wurtzite AlN (space group P63mc), Ge on Al's site next to a vacancy of N, charge -3, spin 1/2, about Cs symmetry, nucleus: Al with 3 N at 1.90 to 1.93 Å and 1 Ge at 2.34 Å, 2.34 Å from the atom with the most spin, mean of 2 alike by HSE06 (remark: the isotropic part lacks core polarization) -> ²⁷Al Fermi contact coupling A$_{iso}$ 102 MHz, b(²⁷Al) = (A$_∥$ − A$_{iso}$)/2 9.59 MHz
α-Al2O3 (space group R-3c), Hg on Al's site, charge +1, spin 1, about C3 symmetry, nucleus: Al with 6 O at 1.84 to 1.98 Å, 3.27 Å from the atom with the most spin, mean of 3 alike by PBEsol on HSE06 geometries (remark: the isotropic part lacks core polarization) -> ²⁷Al Fermi contact coupling A$_{iso}$ -2.71 MHz, b(²⁷Al) = (A$_∥$ − A$_{iso}$)/2 0.34 MHz